Within r2SCAN+D4, BaSrBiBr in R-3m (remark: doubtful) is found to have a reciprocal of the direction-averaged inverse hole effective mass of 2.861 m0.

LiSiNO in Pmmn was studied in HSE (remark: doubtful), where its reciprocal of the direction-averaged inverse hole effective mass equals 0.671 m0.

Within optB88-vdW, AgCuAl2Te4 in I-42m is found to have a reciprocal of the direction-averaged inverse hole effective mass of 0.198 m0.

SrMgC2O6 in R-3 was studied in PBEsol+D3(BJ) (remark: doubtful), where its reciprocal of the direction-averaged inverse hole effective mass equals 3.736 m0.

NaCaP in F-43m was studied in SCAN (remark: doubtful), where its reciprocal of the direction-averaged inverse hole effective mass equals 3.219 m0.

CdCN2 in I-42d was studied in r²SCAN, where its reciprocal of the direction-averaged inverse hole effective mass equals 1.707 m0.

ordered Hg0.2Zn0.8Se0.6Te0.4 in Imm2 was studied in MVS (remark: doubtful), where its reciprocal of the direction-averaged inverse hole effective mass equals 0.367 m0.

BaCdS2 in R-3m was studied in rMS-RPBEl, where its reciprocal of the direction-averaged inverse hole effective mass equals 1.049 m0.

Within r²SCAN, RbNa2H3 in Immm is found to have a reciprocal of the direction-averaged inverse hole effective mass of 1.748 m0.

Within r²SCAN, ordered RaBe2As0.5P1.5 in Amm2 is found to have a reciprocal of the direction-averaged inverse hole effective mass of 0.254 m0, a maximum phonon frequency at Γ (simulation cell) of 557.8 cm⁻¹ and a RaBe2P2–RaBe2As2 mixing energy (I4/mmm endmembers as reference) of 1.962 meV/atom.

Ca2LaBiO6 in R-3 was studied in HISS (remark: doubtful), where its reciprocal of the direction-averaged inverse hole effective mass equals 1.221 m0.

Within r²SCAN, BeCdSn2Sb4 in I-4 (remark: doubtful: the gap is so narrow that the bands may be inverted) is found to have a reciprocal of the direction-averaged inverse hole effective mass of 0.066 m0.

Within sX-LDA, In2Ga2P3Sb in Cmm2 is found to have a reciprocal of the direction-averaged inverse hole effective mass of 0.121 m0.

Within vdW-DF2, Ag2Bi2O2SSe in P4mm (remark: doubtful) is found to have a reciprocal of the direction-averaged inverse hole effective mass of 0.675 m0.

Ca2SeS2 in C2/m was studied in rMGGAC, where its reciprocal of the direction-averaged inverse hole effective mass equals 0.640 m0.

Within GGA-PBEsol, ordered Na0.5Li0.5SnCl3 in R3 is found to have a reciprocal of the direction-averaged inverse hole effective mass of 1.649 m0, a Hill shear modulus of 4.88 GPa, a polycrystalline Young's modulus (Hill) of 13.29 GPa, an elastic stiffness coefficient c11 of 24.44 GPa and an elastic stiffness coefficient c12 of 17.45 GPa.

Within HLE16, AuSbO4 in I-4 (remark: doubtful) is found to have a reciprocal of the direction-averaged inverse hole effective mass of 3.161 m0.

Within r²SCAN, GePtS3Se in C2/m is found to have a reciprocal of the direction-averaged inverse hole effective mass of 0.603 m0.

Within r²SCAN, ordered AlAs0.5Sb0.5 in R3m is found to have a reciprocal of the direction-averaged inverse hole effective mass of 0.256 m0.

Within r²SCAN, NaLuTe2 in P-3m1 is found to have a reciprocal of the direction-averaged inverse hole effective mass of 0.316 m0.

Within r²SCAN, Ag2TaAsO6 in P-1 is found to have a reciprocal of the direction-averaged inverse hole effective mass of 2.700 m0.

Within r2SCAN+D3(BJ), CoZnI3Br in P1 (remark: doubtful) is found to have a reciprocal of the direction-averaged inverse hole effective mass of 2.999 m0.

Cu2ZnBr4 in I-42m was studied in r2SCAN+D3(BJ), where its reciprocal of the direction-averaged inverse hole effective mass equals 1.131 m0.

Within SCAN+rVV10, LaYPd2O5 in Pm (remark: doubtful) is found to have a reciprocal of the direction-averaged inverse hole effective mass of 4.288 m0.

In2MnCdF6 in Fm-3m was studied in HSE (remark: not the ground state; doubtful), where its reciprocal of the direction-averaged inverse hole effective mass equals 1.645 m0.

Ti2Pt2TlSb in I-42d was studied in DFT-LDA, where its reciprocal of the direction-averaged inverse hole effective mass equals 0.723 m0.

Rb2SnMg2Te4 in C2/m was studied in GGA-PBEsol, where its reciprocal of the direction-averaged inverse hole effective mass equals 0.641 m0, its Hill shear modulus equals 11.84 GPa, its polycrystalline Young's modulus (Hill) equals 29.83 GPa, its Poisson's ratio (Voigt–Reuss–Hill average) equals 0.260 and its polycrystalline longitudinal sound velocity equals 2.860 km/s.

In7PAs6 in R3m was studied in r2SCAN+D4 (remark: doubtful: the gap is so narrow that the bands may be inverted), where its reciprocal of the direction-averaged inverse hole effective mass equals 0.052 m0.

Within BLYP+D3(BJ), BiAsSe3 in R3m (remark: doubtful: the gap is so narrow that the bands may be inverted) is found to have a reciprocal of the direction-averaged inverse hole effective mass of 0.252 m0.

Within GGA-PBEsol, HgBe2SSe2 in P3m1 is found to have a reciprocal of the direction-averaged inverse hole effective mass of 0.282 m0, a Hill shear modulus of 32.41 GPa, a polycrystalline Young's modulus (Hill) of 83.93 GPa, an elastic stiffness coefficient c11 of 103.2 GPa and an elastic stiffness coefficient c12 of 39.37 GPa.

Within GGA-PBEsol, Ca2SiO4 in Fddd (remark: doubtful) is found to have a reciprocal of the direction-averaged inverse hole effective mass of 1.579 m0.

Ba4OSe3 in R-3m was studied in DFT-LDA, where its reciprocal of the direction-averaged inverse hole effective mass equals 0.508 m0.